Q: What does PET-OMat-S (machine-learned potential) give for Lu2IrCrO8 (Cmmm, #65) (remark: without LO-TO splitting)?
A: The highest Γ-point phonon frequency is 732 cm^-1.

Q: What does r²SCAN-L give for NiPtF6 (P312, #149) (remark: doubtful: it includes the strain energy of another functional's geometry)?
A: The heat of formation is -1.67 eV atom⁻¹.

Q: What does PBEsol give for Mg2YSbO6 (R3, #146) (remark: doubtful)?
A: The reciprocal of the direction-averaged inverse hole effective mass is 3.285 m0.

Task: estimate the PBEsol result for YGe3 (I4/mmm).
Answer: DOS within ~0.4 eV of EF 0.418 states/eV per atom

Task: estimate the HSE06 result for Ba2Ca2Hg2AsPBi2 (Cm).
Answer: calculated band-gap energy 0.28 eV

Q: What does HSE06 give for In5AlP4Sb2 (Pmm2, #25)?
A: The calculated band-gap energy is 0.78 eV.

Q: What does PBEsol give for RhCu7 (P2/m)?
A: The DOS within ~0.2 eV of EF is 0.500 states/eV per atom.

Q: What does PBEsol give for MgLa2SiSe6 (R-3, #148)?
A: The me* is 0.63 m0.

Q: What does r²SCAN give for TaNbCN (C2/m)?
A: The volume per atom is 11.1 A^3/atom.

Q: What does MACE-MPA-0+D3(BJ) (machine-learned potential) give for C2H9N4S4P (Cc, #9)?
A: The volume per atom is 12.7 A^3/atom.

Task: estimate the r²SCAN result for Cs2Lu2Bi2S (I4/mmm, #139) (uniaxial strain ε = +2.4% along [100]).
Answer: c 19.77 Å, density 6.550 g cm⁻³, average nearest-neighbor distance 3.071 Å, smallest first-neighbour distance of sulfur 2.576 Å, maximum distance from S to its first-shell neighbors 2.652 Å and average strain perpendicular to the loading direction -0.411 %

Task: estimate the r²SCAN0 result for Bi4Ti3O12 (I4/mmm) (at 5 GPa).
Answer: calculated smallest direct gap 4.918 eV

Q: What does HISS give for ScTlS2 (R-3m, #166)?
A: The me* is 0.60 m0.

Task: estimate the r²SCAN+SOC result for SnTiVN4 (Cmc21).
Answer: volume per atom 10.2 A^3/atom

Q: What does PET-OMAD-S (machine-learned potential) give for Ga7N5P2 (I-4m2, #119) (uniaxial strain ε = -2% along [001])?
A: The volume per atom is 13.4 A^3/atom.

Q: What does PBEsol give for CeAu2Sn2 (I4/mmm, #139)?
A: The volume per atom is 23.5 A^3/atom.